First-principles data

r²SCAN gives Sb replacing Al in ordered In0.5Al0.5P (P-4m2) a Bader charge of the Sb atom in charge state +2 of 0.89 e, a Bader charge of the Sb atom in charge state +1 of 0.82 e, a Bader charge of the Sb atom in charge state 0 of 0.79 e and a Bader charge of the Sb atom in charge state -1 of 0.53 e.
r²SCAN gives Sb replacing Al in ordered Ga0.25Al0.75P (P-43m) (an ordered alloy) a Bader charge of the Sb atom in charge state +2 of 0.87 e, a Bader charge of the Sb atom in charge state +1 of 0.81 e and a Bader charge of the Sb atom in charge state 0 of 0.77 e.